Computed values

When thermal ALD of Ir on Ir(111) from Ir(Me-amd)(CO)2, then AlH3(N(CH3)3) (doses: 10 Pa for 2 s then 100 Pa for 10 s, with 5 s purges, Me-amd: N,N'-dimethylacetamidinate) is calculated with a mean-field microkinetic model on rev-vdW-DF2 (worse than guessing on published processes) (remark: this model missed its lab check; the model has no sink for the precursor's carbon, so any that stays limits growth; by-products leave only because the model's crowding weakens their binding; growth, off the film's composition, with solid AlN favoured; the co-reactant alone keeps depositing its own metal), the net number of Ir atoms deposited per unit area per cycle at 200 °C is 0.74 atoms/nm².